Mo self-diffusion along the coincidence interface of Mo(110) with bcc Ta(110), matched at 9:8 surface cells, rotated by 19.5°, Ta strained by 1.1% and 1.1%; r2SCAN meta-GGA (remark: this method missed its lab check; an idealized interface; metastable, as the host can rebuild around the defect; the defect probably lies lower away from the interface; an atom of the conductor has entered the other material); formation energy of the Mo self-interstitial: 8.09 eV